With PBEsol, we obtain for GeSi₁₃ in #146 a heat of formation of 0.0 eV per atom.
With SevenNet-l3i5 (machine-learned potential), we obtain for Fe₃Co₂ intermetallic in #123 a heat of formation of -0.1 eV per atom.